* Ru7Pd (Im-3m): PBEsol volume per atom 14 A^3/atom
* TiGeO4 (I-4m2), +2.4% equibiaxial strain in (001): rev-vdW-DF2 volume per atom 12 A^3/atom
* tantalum diboride (Pmmn): BEEF-vdW ΔE_f -0.3 eV atom⁻¹; vs lab value: TaB2 (P6/mmm): formation enthalpy = -209.2 kJ/mol (298 K)
* SrAuNiZn (R3m): MACE-MPA-0 (machine-learned potential) single-crystal elastic constant C44 8.15 GPa, ν (Hill average) 0.355, polycrystalline P-wave velocity 3.098 km s⁻¹, polycrystalline transverse sound velocity 1.468 km s⁻¹, θ_D from elastic constants 174.3 K
* D019 WCo3 (P63/mmc), -3% biaxial strain in the (0001) plane, other dimensions held: HSE06 (remark: doubtful) ΔE vs. the undeformed cell 48.95 meV per atom, mean in-plane stress σ_∥ (positive = tensile) -24.56 GPa
* InAu2AsTe4 (P1): HLE17 (remark: doubtful) harmonic mean of the directional hole effective masses 0.458 m₀
* NaBaTeF (P4/nmm): PET-MAD-S 1.6 (machine-learned potential) (remark: without LO-TO splitting) highest optical phonon frequency at Γ 291 1/cm
* Heusler TiRu2Ga (Fm-3m): HISS min. optical phonon freq. at Γ (imag. as negative) 200.8 1/cm